* monoclinic ScZrCoSi2 (space group C2/m, No. 12): PBEsol average volume per atom 15.5 Å3/atom
* Ti6BP2 (space group P-62m), neutral H interstitial, 27-atom cell, from the pure elements: PBEsol energy of formation -0.27 eV
* orthorhombic Zn2GaNO2 (space group Cmc21, No. 36), (100) surface, 9.6 Å film: PBEsol electron affinity (EA) 4.25 eV
* tetragonal Nb2RuIr9 (space group P4/mmm, No. 123), neutral vacant niobium site (VNb), 48-atom cell: HSE06 mean density of states in a window of roughly ±0.4 eV centred on EF 0.481 states/eV per atom
* trigonal SrSnP2O8 (space group P-3, No. 147), neutral hydrogen interstitial defect (H_i), 36-atom cell, from the pure elements: N12 (remark: doubtful) energy of formation 0.73 eV
* rhombohedral CaBi2O4 (space group R-3m, No. 166), freestanding sheet, 2 layers: HSE06 calculated minimum direct energy gap 3.743 eV
* tetragonal Mg3Sc4Rh (space group P4/mmm, No. 123), (110) surface, 11.5 Å film: r2SCAN+D3(BJ)-ATM calculated electronic band gap 0.00 eV
* tetragonal BaIn2Te4 (space group P4/nbm, No. 125), (101) surface, 5.4 Å film: HSE06 surface energy σ 0.20 J m-2